Simulation summary

AgAsCl6Rb [C2, #5], on the lattice of KAgAsCl6 / SevenNet-l3i5 (machine-learned potential) (remark: without LO-TO splitting) / top optical phonon: 253 cm⁻¹
NbVB8 [C2/m], at 6 GPa / r2SCAN / lowest optical phonon at the zone centre (negative if imaginary): 236.4 cm⁻¹